Computed values

## PdRu in P-3m1, 2 + 2 superlattice
PBEsol results
mean density of states in a window of roughly ±0.4 eV centred on E_F: 1.124 states/eV per atom

## V₂TaZrGeSi in P4mm, No. 99, 1:1 superlattice
mBEEF results
mean density of states in a window of roughly ±0.4 eV centred on E_F: 0.445 states/eV per atom

## Ru2Si in Pnma
r2SCAN results
mean density of states in a window of roughly ±0.4 eV centred on E_F: 0.746 states/eV per atom

## AuIn2Sn2Sb in P2/c, 2 + 2 superlattice
HSE06 results
mean density of states in a window of roughly ±0.4 eV centred on E_F: 0.375 states/eV per atom